Calculated properties

| Formula | System | Theory | Result |
|---|---|---|---|
| cadmoselite (cadmium(II) selenide) | Ti_Cd | DD-RSH-CAM | distance from the Ti atom to its nearest neighbour, Se (charge +2) 2.40 Å; displacement of the Ti atom from the lattice site (charge +2) 0.01 Å; distance from the Ti atom to its nearest neighbour, Se (charge +1) 2.52 Å; displacement of the Ti atom from the lattice site (charge +1) 0.01 Å; distance from the Ti atom to its nearest neighbour, Se (charge 0) 2.62 Å; displacement of the Ti atom from the lattice site (charge 0) 0.02 Å |
| monoclinic diarsenic triselenide | Tiᵢ | r2SCAN+rVV10 | distance from the Ti atom to its nearest neighbour, Se (charge +4) 2.39 Å; distance from the Ti atom to its nearest neighbour, Se (charge +3) 2.44 Å; distance from the Ti atom to its nearest neighbour, Se (charge +2) 2.63 Å; distance from the Ti atom to its nearest neighbour, Se (charge 0) 2.42 Å; distance from the Ti atom to its nearest neighbour, Se (charge -2) 2.44 Å |